Simulation summary

initially clean a-InGaZnO4 carrying 7.7 HF per square nanometre, recoil ejection of H2O from the surface, kick along the outward normal to the group H2O as a whole, which has 1 O-Zn bond to the surface and whose O lies 0.65 Å below the highest atom, 1.16 nm² cell at 0 K, one trajectory after a recoil of 1.765 eV | r2SCAN molecular dynamics (remark: may be off, as the trajectory didn't conserve energy well; a learned potential made the glass) | peak restoring force F_max on H2O: 1.10 eV/Å | Δz(H2O) at peak force: 0.43 Å | H2O exit angle relative to the normal as it clears the surface: 19 ° | parallel kinetic energy E∥ of H2O on clearing the surface: 0.04 eV | ro-vibrational KE of H2O upon detachment from the surface: 0.01 eV | slab KE as the H2O fragment clears the surface: 0.13 eV